First-principles data

## Cs3BiBr6 (space group P42/m, no. 84)
r2SCAN+rVV10 shifted to the HSE06 gap results
RI (long-wavelength limit): 1.93
optical dielectric constant: 3.71
refractive index at a wavelength of 589 nm: 2.00
static electronic birefringence: 0.011
birefringence Δn at 589 nm: 0.011
V_d: 18

## CsCd2MnBr8 (space group P-1)
r2SCAN+U+rVV10 shifted to the HSE06 gap results
RI (long-wavelength limit): 2.23
optical dielectric constant: 4.97
refractive index at a wavelength of 589 nm: 1.65
static electronic birefringence: 0.553
birefringence Δn at 589 nm: 0.805
photon energy at which the direct absorption coefficient reaches 1 μm⁻¹: 0.99 eV